{"formula": "PdCo₈", "sg": "I4/mmm, tetragonal", "case": "under biaxial strain of +3% in the (001) plane", "xc": "HSEsol", "remark": "doubtful: the cells may be in different spin or electronic states, so their differences needn't come from the stated change", "net magnetic moment [μB per atom]": 1.80}
{"formula": "Ba₂CrSbO₆", "sg": "Fm3̄m, cubic", "case": "under biaxial strain of +0.75% in the (111) plane", "xc": "r2SCAN meta-GGA", "net magnetic moment [μB per atom]": 0.30}
{"formula": "Mg₃NiO₄", "sg": "Pm3̄m, cubic", "case": "-3% [110] uniaxial strain", "xc": "r2SCAN meta-GGA", "net magnetic moment [μB per atom]": 0.00}
{"formula": "WMo₂Co₂", "sg": "I4mm, tetragonal", "xc": "r2SCAN+rVV10", "net magnetic moment [μB per atom]": 0.42}
{"formula": "NaLa₂FeO₆", "sg": "R3̄, rhombohedral", "xc": "HSE06 hybrid DFT", "net magnetic moment [μB per atom]": 0.30}
{"formula": "Sr2CoZnO2Se2", "sg": "P3m1", "case": "-1% uniaxial strain along [11-20]", "xc": "BLYP", "remark": "not the ground state", "net magnetic moment [μB per atom]": 0.38}
{"formula": "TaTi₄CN₄", "sg": "P3m1, trigonal", "xc": "PBEsol+SOC", "remark": "doubtful: the run may have ended in a false, metastable or unconverged electronic or spin state", "net magnetic moment [μB per atom]": 0.16}
{"formula": "IrCoAl2", "sg": "Fm-3m", "case": "on the lattice of IrRhAl2", "xc": "PBEsol+SOC", "net magnetic moment [μB per atom]": 0.05}
{"formula": "Sc₂CoPt₃Ag₂", "sg": "Fmmm, orthorhombic", "xc": "DFT (PBEsol)", "net magnetic moment [μB per atom]": 0.07}
{"formula": "Mn₃SnAs", "sg": "P4̄m2, tetragonal", "xc": "DFT-LDA", "net magnetic moment [μB per atom]": 0.00}
{"formula": "K2NiF4-type Sr₂MnO₄", "case": "under biaxial strain of +2.4% in the (100) plane", "xc": "DFT-LDA", "remark": "not the ground state", "net magnetic moment [μB per atom]": 0.43}
{"formula": "MgVI₄", "sg": "R3̄m, rhombohedral", "xc": "DFT (PBEsol)", "net magnetic moment [μB per atom]": 0.50}
{"formula": "Al₂CrN₃", "sg": "C2/m, monoclinic", "case": "constrained to the Sc₂CrN₃ lattice", "xc": "DFT (PBEsol)", "net magnetic moment [μB per atom]": 0.00}
{"formula": "NiWO₄", "sg": "P1̄, triclinic", "xc": "DFT (PBEsol)", "remark": "not the ground state; doubtful: two programs disagree under PBEsol", "net magnetic moment [μB per atom]": 0.33}
{"formula": "MnAl", "sg": "Pm-3m", "case": "+1.6% biaxial strain in the (110) plane, other dimensions held", "xc": "HSE06 hybrid DFT", "net magnetic moment [μB per atom]": 1.84}
{"formula": "Co₃Al", "sg": "Pm3̄m, cubic", "xc": "DFT (PBEsol)", "net magnetic moment [μB per atom]": 0.95}
{"formula": "1T-VS₂", "case": "+2.25% shear deformation between [112̄0] and [0001]", "xc": "r2SCAN+D3(BJ)", "net magnetic moment [μB per atom]": 0.33}
{"formula": "PdNiBr₆", "sg": "R3̄, rhombohedral", "xc": "LDA+U", "remark": "not the ground state", "net magnetic moment [μB per atom]": 0.26}
{"formula": "Fe₃Sn₂Pb", "sg": "P6̄m2, hexagonal", "xc": "r2SCAN meta-GGA", "net magnetic moment [μB per atom]": 1.26}
{"formula": "PtRuCuAl", "sg": "P42/mmc", "xc": "optB88-vdW", "net magnetic moment [μB per atom]": 0.09}
{"formula": "IrAu₂", "sg": "I4/mmm, tetragonal", "xc": "MS0", "net magnetic moment [μB per atom]": 0.06}
{"formula": "NiPt2", "sg": "I4/mmm", "xc": "LDA (VWN)", "net magnetic moment [μB per atom]": 0.42}
{"formula": "Mn₂SiMoC₄", "sg": "P3m1, trigonal", "xc": "BLYP", "net magnetic moment [μB per atom]": 0.56}
{"formula": "L12 TiCo₃", "xc": "MS-PBEl", "remark": "doubtful", "net magnetic moment [μB per atom]": 0.71}